Task: estimate the DFT-r2SCAN result for the 22 O atoms (those within 4 Å of the defect) at an O vacancy holding one H (charge -1; as H on metal; the missing O was bonded to 2 In and 1 Zn; nearest metals In at 1.6 Å, In at 1.8 Å, Zn at 2.2 Å, Zn at 2.6 Å and In at 3.4 Å) in low-density amorphous InGaZnO4 (5.24 g/cm³) (remark: not checked against measurements; a learned potential made the glass; metals trap two of the electrons, and in HSE06 such forms are almost never as stable as charge +1; without the cell's charged background, about 0.2 eV higher per unit of positive charge).
Answer: mean initial-state O 1s binding-energy shift (relative to the same atoms without the defect) 0.03 eV